Simulation summary

formula & symmetry & case & method & remark & lattice thermal conductivity suppression (1 − κL/κL,0) at 300 K [%] & increase in thermal resistivity at 300 K [m K/kW] \\
\hline
4H-silicon carbide & P63mc & O atom occupying a C lattice site (O(C)), 4H, hexagonal carbon site, +1 charge state with 1 unpaired electron, defect density 1e20 cm⁻³, electron-phonon scattering neglected, isotropic average & r2SCAN + T-matrix and Boltzmann transport & this method missed its lab check on dopants that give free carriers; the defect's scattering is probably a little low; leaves out scattering by the defect's spin or reorientation & 51 & 2.4 \\